r2SCAN run on Pt2Y5Sb [I4/mcm, #140] finished: electrons per atom (filled shells, Y 4d) = 2.0, band centre from the Fermi level (filled shells, Y 4d) = -2.10 eV, electrons per atom (filled shells, Pt 5d) = 8.9, band centre from the Fermi level (filled shells, Pt 5d) = -3.66 eV, electrons per atom (filled shells, Sb 5s) = 1.5, band centre from the Fermi level (filled shells, Sb 5s) = -9.86 eV